crystal & symmetry & system & method & remark & DOS near E$_{F}$ (about ±0.4 eV) [states/eV per atom] \\
\hline
TaBiP2O10 & Pm & on the lattice of TaBiV2O10 & DFT-PBE & doubtful & 0.335 \\
Mo$_{2}$WNbS$_{8}$ & Pmm2 & - & DFT (LDA) & - & 0.227 \\
Al$_{4}$RhRu$_{3}$ & P4/mmm & P4/mmm ordered phase, 50% dissimilar pairs & LAK & doubtful & 0.516 \\
Ti$_{2}$WNbO$_{8}$ & Cm & - & DFT (LDA) & - & 0.179 \\
In$_{2}$TeP & P4mm & under 1 GPa & DFT (r2SCAN) & - & 0.180 \\
Cu$_{5}$Sn$_{2}$Te$_{7}$ & C2 & - & DFT-PBEsol & - & 0.271 \\
klockmannite copper monoselenide & - & - & DFT (LDA) & - & 0.311 \\
platinum & - & - & WC & doubtful & 1.560 \\